When S12A7 [P1] (gap: HSE06) is calculated with the Bethe-Salpeter equation (on r2SCAN's bands), the BSE binding energy of the lowest singlet exciton is 0.765 eV and the energy difference ΔE between the first non-dark singlet state and the lowest singlet state is 0.000 meV.
We ran the Bethe-Salpeter equation (on r2SCAN's bands) on Sn3Ca2O8 [C2/m] (gap: HSE06) and found that its BSE binding energy of the lowest singlet exciton is 0.517 eV, its energy offset ΔE of the lowest optically bright exciton from the lowest singlet state is 110 meV, its energy difference ΔE between the first non-dark singlet state and the lowest singlet state is 110 meV, its total oscillator strength of the first bright excitonic transition is 0.48 per nm³ and its first bright exciton's oscillator strength in its most strongly absorbed polarisation is 1.4 per nm³.